DFT results

A gold substitutional in Cu [Fm3̄m] was studied in LAK + defect scattering theory (remark: spin-orbit coupling would change it), where its dρ_0/dc (c → 0) equals 0.334 μΩ cm per at.%.